When In substituting for Ge in Fe3Sn2Ge [P6/mmm] (1 in 6) is calculated with SCAN+rVV10 (remark: not the ground state), the average DOS within approximately ±0.4 eV of the Fermi level is 0.529 states/eV per atom, the spin polarization near the Fermi level is -10.53 % and the largest local spin magnetic moment μ<sub>spin</sub> is 2.541 Bohr magnetons.
We ran r²SCAN on a neutral Ra interstitial in RaSrBr4 [R-3m] (24-atom cell) and found that its maximum change in position of a host atom is 0.138 Å.
We ran r²SCAN on ordered AlAs<sub>0.25</sub>P<sub>0.75</sub> [Pm-3m] and found that its theoretical density is 3.455 g/cc, its average nearest-neighbor distance is 2.549 Å, its lattice constant a is 5.099 Å, its average distance from As to its 6 nearest neighbors is 2.549 Å and its average distance from P to its 6 nearest neighbors is 2.549 Å.
When the (100) surface of Cd2SnSiP4 [I-4] (11.5 Å film) is calculated with HISS, the electron affinity χ is 3.87 eV.